First-principles data

With DFT-PBE, we obtain for TiW2 [Cmmm, No. 65] ((001)-plane biaxial strain: +0.75%) a volume per atom of 16 Å^3/atom. Calculations on ordered Hf0.25Ti0.75O2 [Fmm2, No. 42] (at a pressure of 3 GPa) with DFT-PBE yield a volume per atom of 26 Å^3/atom. Calculations on Cs2RbCoO3 [P213, No. 198] with DFT-r2SCAN yield a net magnetization of 0.6 Bohr magnetons per atom. With DFT-PBEsol, we obtain for K2W3O9 [P-3m1, No. 164] (ε_[11-20] = -1%, uniaxial) a density of states within about 0.4 eV of the Fermi energy of 0.164 states/eV per atom, an energy relative to the unstrained structure of 1.193 meV/atom and an axial stress under uniaxial loading (tensile positive) of -2.875 GPa.